* TaNb3Ga2B2 [P3m1]: r²SCAN Ga 4p orbital occupancy per atom 2.1, barycentre of the filled part of the Ga 4p band referenced to the Fermi energy -2.55 eV, B 2p orbital occupancy per atom 2.4, barycentre of the filled part of the B 2p band referenced to the Fermi energy -2.99 eV